{"formula": "Ag3PSe4", "sg": "Pmn21", "case": "-3% biaxial strain in the (001) plane", "xc": "DFT (r2SCAN)", "harmonic average of the effective mass of holes over crystal directions [m_0]": 0.932, "energy difference ΔE with respect to the unstrained lattice [meV/atom]": 10.68, "mean in-plane stress (negative in compression) [GPa]": -2.247}
{"formula": "Cd2ZnSSe2", "sg": "Cmc21", "xc": "mBJ", "harmonic average of the effective mass of holes over crystal directions [m_0]": 0.558}
{"formula": "InSbS3", "sg": "P3m1", "xc": "TASK", "harmonic average of the effective mass of holes over crystal directions [m_0]": 0.896}
{"formula": "C4H12I4N2", "sg": "P-1", "case": "at 3 GPa", "xc": "PBEsol+D3(BJ)", "harmonic average of the effective mass of holes over crystal directions [m_0]": 1.095}
{"formula": "BaAl2TiO6", "sg": "P4/mmm", "xc": "DFT-PBEsol", "harmonic average of the effective mass of holes over crystal directions [m_0]": 1.736}
{"formula": "BaZrO3", "sg": "I4/mcm", "xc": "DFT-PBEsol", "remark": "doubtful", "harmonic average of the effective mass of holes over crystal directions [m_0]": 4.763}
{"formula": "C10Br8N2", "sg": "P21/c", "xc": "rVV10", "remark": "doubtful", "harmonic average of the effective mass of holes over crystal directions [m_0]": 3.286}
{"formula": "Ba3Lu2S6", "sg": "I4/mmm", "xc": "DFT (r2SCAN)", "harmonic average of the effective mass of holes over crystal directions [m_0]": 0.704, "median optical transition energy [eV]": 6.281}
{"formula": "ThZrTiO6", "sg": "Cm", "case": "+1.6% uniaxial strain along [100]", "xc": "DFT-PBEsol", "harmonic average of the effective mass of holes over crystal directions [m_0]": 1.446, "energy difference ΔE with respect to the unstrained lattice [meV/atom]": 1.705, "σ_uniaxial (tensile > 0) [GPa]": 2.560}
{"formula": "B5AlN4P2", "sg": "R3", "case": "(0001) biaxial strain, ε = +1%", "xc": "DFT (LDA)", "harmonic average of the effective mass of holes over crystal directions [m_0]": 0.922}
{"formula": "Sr8RuRhO12", "sg": "R-3", "xc": "DFT (r2SCAN)", "remark": "doubtful", "harmonic average of the effective mass of holes over crystal directions [m_0]": 2.826}
{"formula": "Ge4SSeTe2", "sg": "R3m", "case": "R3m ordering, 30% unlike pairs", "xc": "DFT-PBEsol", "harmonic average of the effective mass of holes over crystal directions [m_0]": 0.600, "relative energy vs. the R3m ordering with 20% heteroatomic pairs [meV/atom]": -0.663}